{"compound": "PaV2Si2C", "space_group": "P4/mmm", "method": "r2SCAN", "density [g/cm³]": 7.78, "energy above competing phases [meV/atom]": -62, "cohesive energy [eV/atom]": 6.13, "states at Fermi level [per eV per atom]": 0.51}
{"compound": "NiMnF8", "space_group": "#59", "method": "r²SCAN+rVV10", "largest atomic moment [μB]": 2.26, "magnetisation [T]": 0.00, "lead of parallel spins over the best other order [meV per magnetic atom]": -1}
{"compound": "CoPd2", "space_group": "#71", "method": "r2SCAN", "largest atomic moment [μB]": 2.28, "magnetisation [T]": 0.77, "size of the spin polarisation at Fermi level [%]": 59, "lead of parallel spins over the best other order [meV per magnetic atom]": 114}
{"compound": "Na2Ba3Ca5B6N12", "space_group": "#2", "method": "HSE06", "calculated least direct gap [eV]": 3.63, "calculated band gap with spin-orbit coupling [eV]": 3.47}
{"compound": "Sr3MgSi2O8", "space_group": "#15", "method": "r2SCAN", "shear modulus [GPa]": 65, "Young's modulus [GPa]": 163}
{"compound": "Pt2AsP3", "space_group": "R-3", "method": "r²SCAN+rVV10", "calculated least direct gap [eV]": 1.56}
{"compound": "B-Ta2O5", "space_group": "C2/c", "method": "r2SCAN", "electronic permittivity by r2SCAN": 5.13, "lab value": "Ta2O5 (phase not stated): electronic permittivity 4.84 (from refractive index squared)"}
{"compound": "Li2Mg3SnP4", "space_group": "#164", "method": "r2SCAN", "energy of formation [eV/atom]": -0.6}
{"compound": "Ag4SnGe3P4H12I8Br4", "space_group": "#1", "method": "a calculation of effective masses (r²SCAN on HSE06's structure, without spin-orbit coupling)", "distance from the holes' edge to the other spin's [eV]": 0.00}
{"compound": "AcWN3", "space_group": "#29", "system": "elements: metals", "method": "HSE06", "energy of the cheapest swap of two unlike atoms [eV]": 7.67}
{"compound": "In36GaBi35O", "space_group": "#8", "method": "r2SCAN", "volume [Å³/atom]": 31}
{"compound": "CsNaLiSb", "space_group": "Pmn21", "method": "r²SCAN+rVV10", "net moment [μB/atom]": 0.0}
{"compound": "LaNiIrAs2(112)", "space_group": "#129", "method": "RPBE", "remark": "on (112), C next to Ir, O to La and Ni", "energy of CO2's fragments side by side in RPBE [eV]": -0.35}
{"compound": "Fe2O(NO3)4", "space_group": "Fdd2", "system": "(010) surface", "method": "r²SCAN+U+rVV10", "ionization energy [eV]": 8.1}
{"compound": "Li9In2N5", "space_group": "#2", "method": "r²SCANh", "energy of formation [eV/atom]": -0.4}
{"compound": "Ca4SnSe2S3", "space_group": "#166", "method": "r2SCAN", "bulk modulus [GPa]": 57}
{"compound": "Ba13Au14Bi14", "space_group": "#164", "method": "r2SCAN", "net moment [μB/atom]": 0.0}
{"compound": "GdSb17As6TeS35", "space_group": "P1", "method": "r²SCAN+rVV10", "density [g/cm³]": 4.42, "energy above competing phases [meV/atom]": 28, "cohesive energy [eV/atom]": 3.34}
{"compound": "Zr2Si2SbTe", "space_group": "P4mm", "method": "r2SCAN", "bulk modulus [GPa]": 102}
{"compound": "Cd2BeTe3", "space_group": "#36", "system": "face: (1 0 0)", "method": "a search for surface states (r²SCAN+rVV10)", "calculated part of the gap that surface states fill [eV]": 0.00, "calculated reach of filled surface states into the gap [eV]": 0.00, "calculated reach of empty surface states into the gap [eV]": 0.00}
{"compound": "Ca2La3Ge3", "space_group": "#193", "method": "PBEsol", "remark": "the magnetic order is undecided", "net moment [μB/atom]": 0.1}
{"compound": "TlTa12S8", "space_group": "C2", "method": "r2SCAN", "shear modulus [GPa]": 30, "Young's modulus [GPa]": 76}
{"compound": "Sn3Te4", "space_group": "R-3m", "method": "HSE06", "calculated band gap [eV]": 0.0}
{"compound": "Cs2CuBi", "space_group": "#63", "method": "PBEsol", "energy of formation [eV/atom]": -0.2}
{"compound": "Ca3Hf5C5O3", "space_group": "#123", "method": "PBEsol", "density [g/cm³]": 9.18, "energy above competing phases [meV/atom]": 73, "states at Fermi level [per eV per atom]": 0.09}
{"compound": "CuAlSn2As4(101)", "space_group": "#121", "method": "r2SCAN", "surface energy [J/m2]": 0.8}
{"compound": "Bi16O7SF32", "space_group": "P1", "system": "(101) surface", "method": "r²SCAN+rVV10", "surface energy [J/m2]": 0.5}
{"compound": "In29Ir3O48", "space_group": "#148", "method": "HSE06", "calculated band gap [eV]": 1.1}
{"compound": "VO(NO3)3", "space_group": "#14", "method": "G0W0 from r²SCAN, before the exciton", "calculated band gap by G0W0, before the exciton [eV]": 6.28}
{"compound": "CuZn23O24", "space_group": "C2/m", "method": "r²SCANh", "energy of formation [eV/atom]": -1.5}
{"compound": "Th2GeSe", "space_group": "#141", "method": "r²SCAN+rVV10", "density [g/cm³]": 9.43, "energy above competing phases [meV/atom]": -7, "cohesive energy [eV/atom]": 6.27, "states at Fermi level [per eV per atom]": 0.63}
{"compound": "Sc8ThGe2S8(151)", "space_group": "#5", "method": "r2SCAN", "surface energy [J/m2]": 0.7}